First-principles data

* chromium silicon tritelluride (CrSiTe₃) (R3̄, No. 148), 2D sheet, 1 monolayer: PET-OMat-S+D3(BJ) (machine-learned potential) E_f -0.09 eV per atom
* Y2Al3InN6 (C2/m): PET-OMat-S (machine-learned potential) E_f -1.01 eV per atom
* HfPt₂SSe₅ (Cm, No. 8), 2D sheet, 1 monolayer: vdW-DF-C09 (remark: doubtful: it includes the strain energy of another functional's geometry) E_f -0.59 eV per atom
* BiSbTe₃ (C2/m, No. 12): PBE+D3(BJ) E_f -0.18 eV per atom
* VNbC₂ (R3̄m, No. 166): PET-OMat-S (machine-learned potential) E_f -0.45 eV per atom
* AlNbN₂ (R3̄m, No. 166): MACE-MPA-0 (machine-learned potential) E_f -0.99 eV per atom
* SrHfTa₂O₈ (Cm, No. 8): SevenNet-0+D3(BJ) (machine-learned potential) E_f -3.10 eV per atom
* TiNi₄As₂ (P4₂/mnm, No. 136): PBEsol E_f -0.48 eV per atom
* NbPO5 (P4/nmm): MACE-MPA-0 (machine-learned potential) E_f -2.60 eV per atom
* ScGaAl2O6 (Pm): revPBE (remark: doubtful: it includes the strain energy of another functional's geometry) E_f -2.54 eV per atom
* Ga₃Nb₃N₈ (Pm, No. 6): LDA (remark: doubtful: it includes the strain energy of another functional's geometry) E_f -0.81 eV per atom
* thiospinel FeNi₂S₄: SevenNet-l3i5 (machine-learned potential) E_f -0.39 eV per atom
* Fe₃Pt₂Pd₃Ni₄ (P2/m, No. 10): PET-OMat-S (machine-learned potential) E_f -0.12 eV per atom
* Ga₃Al₂PAs₄ (R3m, No. 160): SevenNet-l3i5 (machine-learned potential) E_f -0.43 eV per atom
* Cu2Hf3Zr (Cm): SevenNet-l3i5 (machine-learned potential) (remark: doubtful: it relaxed to a cell whose proportions differ from the given one's by over 8%) E_f -0.11 eV per atom
* Sn₂GeSe₆ (C2/m, No. 12), 2D sheet, 1 monolayer: r2SCAN+D3(BJ) E_f -0.26 eV per atom
* Fe2PtPd (Pmmm): MACE-MPA-0 (machine-learned potential) E_f -0.15 eV per atom
* Si₈GeC₅Sn₂ (Cm, No. 8): PBE E_f 0.43 eV per atom
* KNa₂Nb₃O₉ (P3m1, No. 156): MACE-MPA-0 (machine-learned potential) E_f -2.58 eV per atom
* Ni₃Sn₂Sb₂ (C2/m, No. 12): PBEsol E_f -0.25 eV per atom
* W₂MoS₃O₆ (Cmmm, No. 65): PBEsol E_f -1.20 eV per atom
* Cu₃VSe₃S (R3m, No. 160): LDA E_f -0.52 eV per atom
* Cd₂Zn₃S₃Se₂ (R3m, No. 160): LDA E_f -0.69 eV per atom
* NbWSe₄ (Cm, No. 8): PBE+D3(BJ) E_f -0.70 eV per atom